According to MACE-MPA-0 (machine-learned potential), InBNAs [#156] has an average volume per atom of 16 Å3/atom.
At the LDA level, MgSnO2 [P3m1] shows an average volume per atom of 15 Å3/atom.